[r²SCAN] low-density a-InGaZnO4 (ρ = 5.53 g/cm³), O atom (bonded to 1 In, 1 Ga and 2 Zn; 2.99 Å from the defect) at interstitial H (charge -1; as H on metal; nearest metals Ga at 1.6 Å, Zn at 2.0 Å, Ga at 2.6 Å, Zn at 3.1 Å and In at 3.2 Å) (remark: such values missed their lab check; a learned potential made the glass; usually not the lowest form at this charge; the sign means little, as η is near 1): electric quadrupole coupling constant C_Q of the O-17 nucleus = 3.34 MHz, EFG asymmetry parameter η = 0.94